First-principles data

PCl$_{5}$ [P4/n] by HSE06+D3 => average volume per atom 25.8 Å³ per atom
Pb$_{5}$Mg$_{2}$O$_{12}$ [C2/m] by r2SCAN+rVV10 => ρ$_{calc}$ 7.93 g/cc, energy relative to competing phases 123 meV per atom, atomization energy per atom 4.15 eV atom⁻¹
InMo$_{6}$S$_{8}$ Chevrel phase by DFT (r2SCAN) => net spin moment 0.00 Bohr magnetons per atom
ZrTeSe [P21/m] by optB86b-vdW => net spin moment 0.00 Bohr magnetons per atom